MnCrRhCo [P4/nmm, #129], 1 + 1 superlattice | DFT-PBEsol | net magnetization 1.74 μB per atom
FeW [Pm-3m, #221], 1 + 1 superlattice | MS2 | net magnetization 0.92 μB per atom
CrFeCN [P3m1], 1 + 1 superlattice | DFT (r2SCAN) | net magnetization 1.06 μB per atom
HfCoNi [Imma, #74], 1 + 1 superlattice | DFT-PBE (remark: doubtful) | net magnetization 0.13 μB per atom
HfCrCN [P3m1, #156] | DFT (r2SCAN) (remark: not the ground state) | net magnetization 0.60 μB per atom
CoNiAl2 [P4/mmm] | DFT-PBEsol | net magnetization 0.12 μB per atom
CoAg [P-6m2, #187] | DFT-PBE | net magnetization 0.88 μB per atom
Cr2S2Se, sheet, two layers, parallel, S over Cr | PBE+D3(BJ) | net magnetization 0.89 μB per atom